DFT results

* diamond-cubic germanium in Fd-3m, no. 227, fluorine–bismuth complex (F_i–Bi_Ge), at the measured lattice, charge 0, C3v symmetry, local vibrational mode: the only one, mainly a stretch of Ge-F: DFT-r2SCAN (remark: the cell may be too small; may depend on the cell's size and k-points) harmonic frequency 363 cm-1
* monoclinic HfO2 in P21/c, N on O's site next to Nb on Hf's site, charge +1, spin 1/2, on the O site with 3 Hf at a mean 2.08 Å, about C1 symmetry, nucleus: Nb with 6 O at 1.92 to 2.20 Å and 1 N at 2.01 Å, part of the defect, 2.01 Å from the atom with the most spin: PBEsol on HSE06 geometries (remark: this charge is never the stable one) local spin population from Voronoi analysis -0.016 electrons
* reaction Rh(CH2CHCHCH2)Cp(g) + 1/2 CH3OH(g) → Rh(s) + CpH(g) + CH2CHCHCH2(g) + 1/2 HCHO(g): r²SCAN+rVV10//rev-vdW-DF2 (remark: this method missed its lab check, putting depositions too far uphill) reaction energy (electronic) 0.66 eV, Gibbs free energy of reaction at 200 °C and 1 bar partial pressure of each gas -0.30 eV, Gibbs free energy of reaction at 300 °C and 1 bar partial pressure of each gas -0.48 eV, Gibbs free energy of reaction at 400 °C and 1 bar partial pressure of each gas -0.65 eV
* hydroxylated α-Al2O3(0001), with 15.3 bridging OH per nm², Mg atom (bonded to 3 C, and to 3 O of the surface) of intact adsorbed MgCp2, coverage 0.73 per nm²: PBEsol ΔSCF on r²SCAN+rVV10 geometries (remark: not checked against measurements; partly dissociated, with a bond stretched by over 18%) Mg 2p3/2 binding energy shift with respect to the Mg atom bonded to 10 C in MgCp2 vapour -2.86 eV
* single-layer WSe2, one impact of a neutral 15 eV Ar atom, incident along the normal, on a line that passes 0.51 Å from Se at the top and 1.48 Å from W 1.7 Å below the top, slab at 0 K, at the moment of the greatest force on the projectile: r²SCAN molecular dynamics (remark: one trajectory, not a mean) force experienced by the projectile 25.2 eV/Å, distance between the projectile and the nearest Se atom 1.78 Å, depth of the projectile relative to the highest host atom (positive below, negative above) -1.55 Å, kinetic energy carried by the projectile 3.46 eV
* SiO2(101) surface (α-cristobalite) bearing 4.9 OH/nm² as single silanols, reaction O-Fe(C5H5)* + HCOOH → O-Fe(O2CH)* + CpH (co-reactant's ligand exchange; following O-H* + FeCp2 → O-Fe(C5H5)* + CpH; the grafted Fe is bonded to one O and one OH of the surface), 1.63 nm² cell: ωB97M-V//r²SCAN+rVV10 (remark: not checked against measurements) E_ads of the unreacted molecule (negative = bound) -0.91 eV, E(separated products) − E(separated reactants) -0.36 eV, energy of the adsorbed products relative to the separated reactants, before desorption -0.72 eV, E_des (product) 0.36 eV
* In-Zn-O in the amorphous phase (In:Zn at. ratio 1:5), O atom (neighbours Zn at 1.93 Å (which has 3 O), Zn at 1.94 Å (4 O), Zn at 2.01 Å (4 O), Zn at 2.13 Å (4 O); 1.95 Å from the defect) at an O vacancy (charge +2; the missing O was bonded to 4 Zn; nearest metals Zn at 2.1 Å, Zn at 2.4 Å, Zn at 2.5 Å, Zn at 3.1 Å and Zn at 3.2 Å): HSE06 ΔSCF on r²SCAN geometries (remark: not checked against measurements; a learned potential made the glass; includes a lasting rearrangement of the glass; without the cell's charged background, about 0.2 eV higher per unit of positive charge) O 1s BE shift vs. mean O BE of the defect-free film 0.92 eV
* elementary step Mo(C6H6)2* → Mo(C6H6)* + C6H6* over Mo(321) in the presence of 6.6 preadsorbed CO species per nm², 1.67 nm² cell: harmonic transition-state theory on optB88-vdW//rev-vdW-DF2 (remark: the same calculation in rev-vdW-DF2 missed its lab check on clean surfaces' barriers; the saddle has no imaginary mode on a rigid slab; a lower path may have been missed; may be too fast, as any rise to the separated fragments isn't counted) log10(reaction probability per collision from the gas) at 300 °C, site blocking by the layer ignored 0.0